First-principles data

tetragonal BaCa3Pd (space group I4mm), neutral Pd vacancy, vs. pure elements, 25 atoms/cell by optB86b-vdW (remark: doubtful: it includes the strain energy of another functional's geometry) => defect formation enthalpy ΔHf 1.57 eV
YSc4N5 (space group C2/m) by DFT-PBEsol => lowest q = 0 optical phonon frequency ν_opt (minus sign if imaginary) 182.7 cm-1
tetragonal ordered Hf0.5Ti0.5NbGe (space group I4mm), (100) surface, 7.6 Å thick layer by DFT-PBEsol => calculated band gap 0.00 eV
rhombohedral WTi2VC4 (space group R-3m), W-site Zr, on 1 of 4 sublattice sites by r2SCAN-L => DOS near EF (about ±0.4 eV) 0.383 states/eV per atom
hexagonal BaAuGe (space group P63/mmc), Au-site Zn, on 1 of 8 sublattice sites by DFT-r2SCAN => a 4.461 Å, c-axis length 9.804 Å, average distance from the dopant site to its 3 nearest neighbors 2.500 Å, ΔV_atom/V_atom -0.143 %
CeY3S6 (space group P21/m), (010) surface, 5.9 Å film by DFT-HSE06 (remark: doubtful: this k-mesh is coarse for a metal) => ionization potential 5.58 eV
rhombohedral Fe3Ni5 (space group R3m), (11-20) surface, 4.9 Å thick layer by DFT-PBEsol => work function Φ 4.44 eV
monoclinic Rb2AgCl7 (space group C2/m), (100) surface, 10.0 Å thick layer by r2SCAN+rVV10 => electron affinity χ 5.35 eV
monoclinic TaMoS2Te2 (space group Pm), two-dimensional structure, 1L by HSE03 => DOS near EF (about ±0.2 eV) 0.399 states/eV per atom
monoclinic BS2 (space group P21/c), S-site Te (site 2 of 4), 6.25% Te doping by HSE06+D3(BJ) => calculated widest gap in the density of states around EF 2.866 eV, calculated gap between the highest occupied and lowest unoccupied levels 2.866 eV
tetragonal Ta6PdRhPt4 (space group I4/mmm) by DFT-HSE06 => DOS near EF (about ±0.4 eV) 0.465 states/eV per atom
monoclinic RhIr2Te6 (space group C2/m), Ir-site Sb, on 1 of 12 sublattice sites by DFT-HSE06 => DOS near EF (about ±0.4 eV) 0.249 states/eV per atom